DFT results

harmonic transition-state theory on optB88-vdW//rev-vdW-DF2 predicts that the elementary step N2H4* → NH2NH* + H* on Br-covered Mo(110) with 6.2 preadsorbed Br atoms per nm² (slab cell with a surface area of 1.12 nm²) (remark: the same calculation in rev-vdW-DF2 missed its lab check on clean surfaces' barriers) has a log10 of the rate constant of the forward reaction in s⁻¹ at 200 °C of 6.4, a log10 of the rate constant of the forward reaction in s⁻¹ at 300 °C of 7.5, a log10 of the rate constant of the forward reaction in s⁻¹ at 400 °C of 8.4 and a log10 of the reverse reaction rate per site in s⁻¹ at unit coverages and 300 °C of -1.5.

harmonic transition-state theory on rev-vdW-DF2 gives the reaction Ru(CH3)(Cp)* → Ru(Cp)* + CH3* on Ru(0001) (remark: this method missed its lab check on barriers; no saddle, as the path falls straight to the products) a log10 of the rate constant of the forward reaction in s⁻¹ at 200 °C of 8.1, a log10 of the rate constant of the forward reaction in s⁻¹ at 300 °C of 8.8, a log10 of the rate constant of the forward reaction in s⁻¹ at 400 °C of 9.2 and a log10 of the reverse reaction rate per site in s⁻¹ at unit coverages and 300 °C of 4.7.